{"formula": "SrV2P4O14", "sg": "P-1", "case": "As substituting for P (site 1 of 2), 1 in 8", "xc": "HISS", "calculated highest occupied to lowest unoccupied eigenvalue gap [eV]": 4.669, "total spin moment per cell [μ_B]": 8, "maximum local spin moment [μ_B]": 1.649}
{"formula": "GaAlAs₂", "sg": "P3̄m1, #164", "xc": "r2SCAN", "a [Å]": 3.774, "lattice constant c [Å]": 6.058, "D_calc [g/cm3]": 5.480, "nearest-neighbor distance averaged over all atoms [Å]": 2.641, "minimum atomic pair distance r_min [Å]": 2.628}